tungsten in No. 223, A15-type, sheared along [110] on the (001) plane, remaining stresses relaxed to zero by DFT (r2SCAN) (remark: the structure may change to another form before the highest stress; past the first instability in r2SCAN) -> W–W distance for the most elongated W–W neighbor pair under 45.5% shear strain 3.410 Å